Calculated properties

| formula | symmetry | functional | remark | formation energy per atom [eV atom⁻¹] |
|---|---|---|---|---|
| Ga₃Al₂Bi₅ | I-4m2 | PET-OMAD-S (machine-learned potential) | - | 0.08 |
| Al₅NAs₄ | Imm2 | hybrid DFT (HSE06) | - | -0.62 |
| Y₃InO | Pm-3m | MACE-MPA-0 (machine-learned potential) | - | -1.50 |
| Zr₄C₂SSe | P-6m2 | DFT-LDA | - | -1.45 |
| KLaHf₂O₆ | P4/mmm | DFT (PBEsol) | - | -3.38 |
| SnSi₃ | Pmmn | hybrid DFT (HSE06) | - | 0.10 |
| K₂BaTa₂O₇ | I4/mmm | DFT (r2SCAN) | - | -2.99 |
| W6RhNi | Pm-3 | r2SCAN+rVV10 | - | 0.14 |
| Lu₁₀CuAu | I4/mmm | hybrid DFT (HSE06) | - | -0.15 |
| BaSr2SnO | P4/mmm | DFT-LDA | - | -1.68 |
| Nb2AuC | P63/mmc | DFT (PBEsol) | - | -0.48 |
| SrCuPb | I4₁md | AM05 | - | -0.22 |
| Ca₃S₂Te | P-3m1 | PET-OMAD-S+D3(BJ) (machine-learned potential) | - | -2.13 |
| Y₂RuSi₂ | P4/mbm | DFT (r2SCAN) | - | -0.83 |
| Ca₂Zn₂SiGe | P-6m2 | DFT (PBEsol) | - | -0.52 |
| Nb₃CN₂ | Ima2 | SCAN | doubtful: it includes the strain energy of another functional's geometry | -1.02 |
| BaMgIn₂ | Fm-3m | optPBE-vdW | - | -0.30 |
| delafossite cuprous aluminate | R-3m | rVV10 | - | -2.26 |
| Pt₅Mg | P4/mmm | LDA+SOC | doubtful: it includes the strain energy of another functional's geometry | -0.25 |
| Zr₂CN₄ | P-3m1 | SCAN+rVV10 | - | -1.38 |
| TaSiC₂ | P6₃mc | r2SCAN+rVV10 | doubtful: it includes the strain energy of another functional's geometry | 0.00 |
| Nb4C3 | I4/mmm | MS1 | doubtful: it includes the strain energy of another functional's geometry | -0.51 |
| ZrTiPbS₂ | Cmcm | DFT (PBEsol) | - | -0.77 |
| Hf3Ti3Fe4Ni2 | I4/mmm | r2SCAN+rVV10 | - | -0.20 |